Formula  Symmetry  System  Method  Remark  Result
nine-layer rhombohedral barium ruthenate  -  In(Ru) defect (site 1 of 2), 1 in every 6 substituted  HSE12s  -  DOS near EF (about ±0.4 eV) 0.301 states/eV per atom
tetragonal Sc2Rh5P2  P4/mmm  B(i)^0 defect, 36-atom supercell, elemental reference states  PET-OMat-S (machine-learned potential)  -  formation energy 0.99 eV
Ag3Zn3In  P63/m  (0001) surface, 7.0 Å film  HSE12s  doubtful: it includes the strain energy of another functional's geometry  surface formation energy 0.67 J/m²
LaNiN  P42/mmc  Pd substituting for Ni, 12.5% Pd  r2SCAN+rVV10  -  DOS near EF (about ±0.4 eV) 0.454 states/eV per atom
tetragonal Mg4Ag4BiSb3  I4mm  -  DFT-PBEsol  -  calculated E_gap 0.00 eV
monoclinic Rb2TeN2  C2/c  O(N) defect, 1 in every 12 substituted  DFT-PBEsol  -  unit-cell edge length a 10.46 angstrom; cell length b 5.982 angstrom; lattice parameter c 10.50 angstrom; average distance from the dopant site to its nearest neighbor 1.214 angstrom; change in cell volume per atom 0.653 %
tetragonal Sc2PdCu2  P4/mbm  (100)-oriented surface, 13.7 Å thick  DFT-PBEsol  -  workfunction 3.20 eV
monoclinic Ga3BN2As2  Cm  V(As)^0 defect (next to 2 B and 2 Ga), 32-atom supercell  DFT-PBEsol  -  DOS near EF (about ±0.4 eV) 0.142 states/eV per atom
Pt9CuZn2  P4/mmm  neutral Cu-on-Pt antisite (site 1 of 4), 48-atom cell, from the pure elements  r2SCAN+SOC  doubtful: it includes the strain energy of another functional's geometry  formation energy 0.12 eV
Mg5Zn  R32  (10-10) surface, 4.6 Å film  DFT-HSE06  doubtful: it includes the strain energy of another functional's geometry  surface formation energy 0.80 J/m²
TiRu2Si  -  (110) surface slab, around 15 Å in thickness  DFT-r2SCAN  -  workfunction 4.32 eV
ZrPdAg  P63/mmc  (10-10) surface, 12.3 Å film  r2SCAN+SOC  doubtful: it includes the strain energy of another functional's geometry  surface formation energy 1.86 J/m²